Computed values

GGA-PBEsol run on ordered Sn0.25Ge0.375Si0.375 [Cm] finished: enthalpy of formation = 0.1 eV atom⁻¹
HSE06+D3(BJ)-ATM run on LaTiAl2O6 [I-42m], 1.5 GPa finished: net magnetization = 0.1 Bohr magnetons per atom
GGA-PBE run on WSe2, sheet finished: mean NN distance = 2.550 Å, thickness d from the bottommost to the topmost atom = 3.361 Å, lattice constant a = 3.322 Å, average W-site bond length (6 nearest neighbors) = 2.550 Å
MACE-MPA-0 (machine-learned potential) run on In2AlAs3 [P3m1] finished: Voigt–Reuss–Hill shear modulus = 22.98 GPa, E_VRH = 60.68 GPa, single-crystal elastic constant C11 = 94.90 GPa, single-crystal elastic constant C12 = 40.76 GPa, single-crystal elastic constant C13 = 32.79 GPa, single-crystal elastic constant C33 = 104.2 GPa
HSE run on La5LuO9 [R3] finished: calculated lowest direct band-gap energy E_dir = 5.519 eV
GGA-PBEsol run on CoNiO2 [R-3m], -1.2% biaxial strain in the (0001) plane finished: average volume per atom = 9 Å^3/atom
GGA-PBE run on CoMnAs2 [Pmn2_1], 16 GPa finished: longest Co–neighbour distance in the first coordination sphere = 2.811 Å, volume change = -8.947 %
GGA-PBEsol run on Si2GeO6 [C2], biaxial ε∥ = +3.6%, (001) plane finished: average volume per atom = 14 Å^3/atom
PET-OMat-S (machine-learned potential) run on SnCdGe2Sb4 [Cm] (remark: without LO-TO splitting) finished: maximum zone-center phonon frequency (no LO-TO splitting) = 209 cm⁻¹
r²SCAN run on InAlNSb [R3m], +2% biaxial strain in the (0001) plane, other dimensions held finished: average DOS within approximately ±0.2 eV of the Fermi level = 0.200 states/eV per atom
DFT-LDA run on wurtzite gallium(III) antimonide finished: Voigt–Reuss–Hill shear modulus = 34.08 GPa, E_VRH = 84.93 GPa, single-crystal elastic constant C11 = 106.4 GPa, single-crystal elastic constant C12 = 35.84 GPa, single-crystal elastic constant C13 = 23.44 GPa, single-crystal elastic constant C33 = 123.4 GPa [observed: GaSb (F-43m): shear modulus = 34 GPa (polycrystal, 298 K); GaSb (zincblende, F-43m): Young's modulus = 88 GPa (isotropic polycrystal average)]
revPBE+D3(BJ) run on AlB5N6 [R32], biaxial ε∥ = +1%, (0001) plane finished: calculated electronic band gap = 3.7 eV
rVV10 run on Mn2AsBr [P3m1] finished: net magnetization = 0.0 Bohr magnetons per atom
DFT-LDA run on ordered Ge1.5Si1.5N4 [C2], strained +4.5% in shear between [010] and [001] finished: strain energy = 11.72 meV/atom, shear component of the stress tensor = 8.155 GPa
DFT-LDA run on ordered Ba0.5Sr0.5Au5 [P6/mmm] finished: average DOS within approximately ±0.4 eV of the Fermi level = 0.370 states/eV per atom
PBEsol0 run on ordered Si0.25Ge0.75 [P3m1], biaxial ε∥ = +0.75%, (0001) plane finished: calculated electronic band gap = 1.5 eV
GGA-PBEsol run on CdSc2SnO6 [P-6m2] (remark: doubtful: it includes the strain energy of another functional's geometry) finished: enthalpy of formation = -2.3 eV atom⁻¹
DFT-LDA run on SiCO4 [P2_1], biaxial ε∥ = +2.4%, (010) plane finished: average volume per atom = 10 Å^3/atom
GGA-PBE run on ordered W0.5Mo0.5S2, freestanding sheet, +1.5% uniaxial strain along the shortest lattice vector, other dimensions fixed finished: mh* (harmonic average over directions) = 2.496 mₑ, strain energy = 2.562 meV/atom, in-plane uniaxial stress (+ tensile, − compressive) = 1.961 N/m
GGA-PBE run on W2NbCN2 [Cm], Cm-ordered, unlike-pair fraction 44% finished: average volume per atom = 11 Å^3/atom
r²SCAN run on BiFe2AlO6 [R3], biaxial ε∥ = -4.5%, (0001) plane finished: maximum site-projected spin moment = 3.923 μB
SevenNet-l3i5+D3(BJ) (machine-learned potential) run on ordered Cd0.25Zn0.75O [Amm2], biaxial ε∥ = +4.5%, (001) plane finished: frequency of the lowest Γ-point optical mode (negative values denote imaginary frequencies) = 53.79 cm⁻¹
GGA-PBE run on Mn9B2Ge4 [I-42m] finished: lattice constant a = 9.040 Å, cell parameter along the c axis = 4.327 Å
GGA-PBEsol run on ordered HgSe0.5Te0.5 [P3m1], under uniaxial strain of +2% in the [11-20] direction finished: average volume per atom = 32 Å^3/atom
r²SCAN run on Hf5NbC6 [C2/m] finished: calculated electronic band gap = 0.0 eV
HSE06@PBE run on Cd3STe2 [Cm], biaxial ε∥ = -2.4%, (001) plane finished: calculated electronic band gap = 0.9 eV
GGA-PBE run on InCuO [P4_222] finished: enthalpy of formation = -0.4 eV atom⁻¹
WC run on ordered AlSb0.5As0.5 [R3m], biaxial ε∥ = -1.6%, (0001) plane finished: calculated electronic band gap = 0.4 eV
GGA-PBEsol run on TaNb2C3 [I4/mmm] finished: enthalpy of formation = -0.7 eV atom⁻¹
GW (G0W0 from PBEsol) run on CsKPtF6 [F-43m] finished: calculated electronic band gap = 6.9 eV
MACE-MPA-0 (machine-learned potential) run on SnPb3S2Se2, freestanding sheet finished: enthalpy of formation = -0.5 eV atom⁻¹
SevenNet-l3i5 (machine-learned potential) run on CrHfN2 [P4/mmm] finished: enthalpy of formation = -1.1 eV atom⁻¹